- rutile SnO2 (P42/mnm), P on Sn's site, charge +1, no free-carrier scattering, averaged over directions: r2SCAN + T-matrix and Boltzmann transport (remark: this method missed its lab check on dopants that give free carriers; the defect's scattering is probably a little low) threshold defect concentration (10% decrease in lattice thermal conductivity κ_lat, 300 K) 3.1e+19 cm^-3, threshold defect concentration (50% decrease in lattice thermal conductivity κ_lat, 300 K) 4.7e+20 cm^-3